InGaP2 (space group P3m1), -1.5% biaxial strain in the (0001) plane / MACE-MPA-0+D3(BJ) (machine-learned potential) / minimum optical phonon frequency ω$_{min}$ at the Γ point (imaginary modes negative) 44.13 1/cm
Hf2Zr3O10 (space group C2/m) / DFT-PBEsol (remark: doubtful) / hole effective mass (harmonic mean over directions) 0.707 m₀
zinc-blende AlAs (space group F-43m), +1.5% biaxial strain in the (001) plane / DFT-PBE / density 3.539 g/cm3 / average nearest-neighbor distance ⟨d$_{NN}$⟩ 2.495 angstrom / shortest As nearest-neighbour distance 2.495 angstrom / longest As–X distance (X = first-shell neighbor) 2.495 angstrom / out-of-plane strain normal to (001) -1.437 % [expt.: unstrained AlAs (zincblende, F-43m): density 3.76 g/cm³ (calculated from lattice parameter)]
ordered W$_{0.5}$Mo$_{0.5}$O$_{3}$, two-dimensional (2D) nanosheet, biaxial in-plane strain ε = +0.75% / DFT-PBEsol (remark: doubtful) / valence band maximum below the vacuum level 8.24 eV